First-principles data

At the PBEsol+D3 level, HgCd₂MgS₄ in P3m1, trigonal shows a me* of 0.12 m_e.

At the HSE level, α-GaAgO₂ in R3̄m, rhombohedral shows a me* of 0.35 m_e.

According to r2SCAN+D3(BJ), C14H8N2 in P21 (remark: doubtful: this method may have relaxed the cell to another structure than the given one) has a me* of 2.28 m_e.

According to r²SCAN, In₂Ba₃O₆ in I4/mmm, tetragonal (uniaxial strain ∥ [100]: +1.5%) has a me* of 0.35 m_e.